Simulation summary

Formula & Case & Method & Remark & H–Cl separation at the saddle point for the bond that forms [angstrom] & P–O separation at the saddle point for the bond that forms [angstrom] & O–H separation at the saddle point for the bond that breaks [angstrom] & P–Cl separation at the saddle point for the bond that breaks [angstrom] & Lower bound on the imaginary frequency of the transition state [cm⁻¹] & ZPE contribution to the energy of the transition state measured from the separated reactants [eV] \\
\hline
methyl-functionalized amorphous SiO$_{2}$ (model of SiOCH) with 2.8 Si-CH$_{3}$/nm² and 1.4 OH/nm² & reaction O-H* + PCl3 → O-PCl2* + HCl, slab cell with a surface area of 1.45 nm² & r²SCAN+rVV10 & one patch of a glass that a learned potential made; the slab may have a lower form & 2.06 & 2.18 & 0.98 & 2.35 & 79 & 0.01 \\